A Va_Sn (q = 0) center (next to 1 C) in Sn3CGe2 [No. 156] (24-atom cell) was studied in vdW-DF-C09, where its DOS within ~0.4 eV of EF equals 0.326 states/eV per atom.
Within r2SCAN+rVV10, MnP-type PtSi is found to have a DOS within ~0.4 eV of EF of 0.236 states/eV per atom.
Within PBE, a Hf_W center in WMoGe2Si2 [No. 38] (25% Hf) is found to have a DOS within ~0.4 eV of EF of 0.256 states/eV per atom.
A Va_W (q = 0) center in WGeSi [No. 107] (27-atom cell) was studied in PBE, where its DOS within ~0.4 eV of EF equals 0.200 states/eV per atom.